First-principles data

[r2SCAN] TiTa2Ge2(100) surface (P4/mbm, tetragonal), t_film = 6.7 Å: surface energy = 2.57 J m⁻²
[HSEsol] CsCrTe2(11-20) surface (R-3m, rhombohedral), t_film = 6.2 Å (remark: doubtful: it includes the strain energy of another functional's geometry): surface energy = 0.37 J m⁻²
[PBEsol] Mg2Cd3S4Se(11-20) surface (R3m, rhombohedral), t_film = 6.2 Å: surface energy = 0.51 J m⁻²
[r2SCAN] ordered K0.6Na0.4I(100) surface (Immm, orthorhombic), t_film = 9.5 Å: surface energy = 0.21 J m⁻²
[HSE06] BaZnIn(010) surface (C2/m, monoclinic), t_film = 7.5 Å (remark: doubtful: it includes the strain energy of another functional's geometry): surface energy = 0.56 J m⁻²
[vdW-DF-cx] In4AlP4Sb(11-20) surface (Cm, monoclinic), t_film = 8.4 Å (remark: doubtful: it includes the strain energy of another functional's geometry): surface energy = 0.63 J m⁻²
[SevenNet-l3i5 (machine-learned potential)] SnTiO3(010) surface (P21/m, monoclinic), t_film = 7.5 Å: surface energy = 0.29 J m⁻²
[vdW-DF2] Ti3ZnAl2(101) surface (P4/mmm, tetragonal), t_film = 10.8 Å (remark: doubtful: it includes the strain energy of another functional's geometry): surface energy = 1.60 J m⁻²
[MACE-MPA-0 (machine-learned potential)] SrZn2Al5(010) surface (Immm, orthorhombic), t_film = 14.6 Å: surface energy = 0.85 J m⁻²
[PBEsol] Au2ZnAt4(101) surface (I-42m, tetragonal), t_film = 5.7 Å: surface energy = 0.04 J m⁻²
[PBEsol] MnFe5Al6(010) surface (Cmmm, orthorhombic), t_film = 18.2 Å: surface energy = 2.21 J m⁻²
[PBEsol] Ti2Zn5Si(100) surface (Pbam, orthorhombic), t_film = 13.7 Å: surface energy = 2.08 J m⁻²